B2 TiNi (Pm-3m) by r²SCAN → Ti 3d PDOS per atom integrated over occupied states 2.9, Ti 3d-band center vs. E$_{F}$ (occupied states) -2.34 eV, Ni 3d PDOS per atom integrated over occupied states 8.8, Ni 3d-band center vs. E$_{F}$ (occupied states) -2.57 eV
orthorhombic Sc$_{2}$NbGa$_{3}$ (Cmmm) by r²SCAN → Sc 3d PDOS per atom integrated over occupied states 1.9, Sc 3d-band center vs. E$_{F}$ (occupied states) -1.87 eV, Nb 4d PDOS per atom integrated over occupied states 4.4, Nb 4d-band center vs. E$_{F}$ (occupied states) -1.93 eV, Ga 4s PDOS per atom integrated over occupied states 1.1, Ga 4s-band center vs. E$_{F}$ (occupied states) -6.81 eV
monoclinic TeSe$_{2}$ (P2) by r2SCAN+rVV10 → Te 5s PDOS per atom integrated over occupied states 1.9, occupied Te 5s band centre relative to the VBM -11.14 eV, Te 5p PDOS per atom integrated over occupied states 3.9, occupied Te 5p band centre relative to the VBM -2.96 eV, Se 4p PDOS per atom integrated over occupied states 4.1, occupied Se 4p band centre relative to the VBM -3.42 eV
monoclinic RhSiTe (P2$_{1}$/c) by r²SCAN → Te 5p PDOS per atom integrated over occupied states 4.1, occupied Te 5p band centre relative to the VBM -3.42 eV
RaSrBiI (R3m) by r2SCAN+rVV10 → Bi 6s PDOS per atom integrated over occupied states 1.8, occupied Bi 6s band centre relative to the VBM -9.09 eV, Bi 6p PDOS per atom integrated over occupied states 5.0, occupied Bi 6p band centre relative to the VBM -0.58 eV, I 5p PDOS per atom integrated over occupied states 5.7, occupied I 5p band centre relative to the VBM -3.94 eV
monoclinic C$_{13}$H$_{16}$O$_{3}$Si (Cc) by r2SCAN+rVV10 → H 1s PDOS per atom integrated over occupied states 0.7, occupied H 1s band centre relative to the VBM -5.22 eV, Si 3p PDOS per atom integrated over occupied states 1.7, occupied Si 3p band centre relative to the VBM -3.26 eV, C 2p PDOS per atom integrated over occupied states 2.9, occupied C 2p band centre relative to the VBM -4.66 eV
ScMg2CBi (P4/mmm) by r²SCAN → Bi 6p PDOS per atom integrated over occupied states 4.5, Bi 6p-band center vs. E$_{F}$ (occupied states) -3.00 eV
orthorhombic Mn$_{5}$Rh (Amm2) by r²SCAN → Mn 3d PDOS per atom integrated over occupied states 5.6, Mn 3d-band center vs. E$_{F}$ (occupied states) -3.32 eV, Rh 4d PDOS per atom integrated over occupied states 8.5, Rh 4d-band center vs. E$_{F}$ (occupied states) -2.82 eV
monoclinic CaMg$_{3}$Si$_{4}$O$_{12}$ (C2) by r²SCAN → Si 3p PDOS per atom integrated over occupied states 0.9, occupied Si 3p band centre relative to the VBM -4.23 eV, O 2p PDOS per atom integrated over occupied states 5.3, occupied O 2p band centre relative to the VBM -2.41 eV
monoclinic Sc$_{3}$Ir$_{7}$Si$_{4}$ (C2/m) by r²SCAN → Sc 3d PDOS per atom integrated over occupied states 1.8, Sc 3d-band center vs. E$_{F}$ (occupied states) -2.62 eV, Ir 5d PDOS per atom integrated over occupied states 8.1, Ir 5d-band center vs. E$_{F}$ (occupied states) -3.31 eV, Si 3p PDOS per atom integrated over occupied states 2.9, Si 3p-band center vs. E$_{F}$ (occupied states) -4.57 eV
rhombohedral Tl$_{2}$SrSnCl$_{6}$ (R3) by r2SCAN+rVV10 → Cl 3p PDOS per atom integrated over occupied states 5.6, occupied Cl 3p band centre relative to the VBM -2.28 eV
monoclinic Rb$_{6}$AuI$_{5}$ (C2/m) by r2SCAN+rVV10 → Rb 4p PDOS per atom integrated over occupied states 6.0, occupied Rb 4p band centre relative to the VBM -9.68 eV, Au 5d PDOS per atom integrated over occupied states 10, occupied Au 5d band centre relative to the VBM -0.83 eV, I 5p PDOS per atom integrated over occupied states 5.7, occupied I 5p band centre relative to the VBM -0.77 eV
monoclinic MnP$_{4}$O$_{11}$ (P2$_{1}$/c) by r2SCAN+U → Mn 3d PDOS per atom integrated over occupied states 5.1, occupied Mn 3d band centre relative to the VBM -1.53 eV, P 3p PDOS per atom integrated over occupied states 1.0, occupied P 3p band centre relative to the VBM -7.26 eV, O 2p PDOS per atom integrated over occupied states 4.8, occupied O 2p band centre relative to the VBM -4.72 eV
orthorhombic ordered ScGa$_{1.5}$Al$_{0.5}$ (Fmmm) by r²SCAN → Sc 3d PDOS per atom integrated over occupied states 2.0, Sc 3d-band center vs. E$_{F}$ (occupied states) -1.91 eV, Ga 4s PDOS per atom integrated over occupied states 1.0, Ga 4s-band center vs. E$_{F}$ (occupied states) -7.48 eV, Ga 4p PDOS per atom integrated over occupied states 2.4, Ga 4p-band center vs. E$_{F}$ (occupied states) -3.56 eV
monoclinic CaGe(PO$_{4}$)$_{2}$ (C2/m) by r²SCAN → O 2p PDOS per atom integrated over occupied states 5.1, occupied O 2p band centre relative to the VBM -3.05 eV
cubic MgAl$_{7}$ (Fm-3m) by r²SCAN → Al 3p PDOS per atom integrated over occupied states 2.2, Al 3p-band center vs. E$_{F}$ (occupied states) -4.22 eV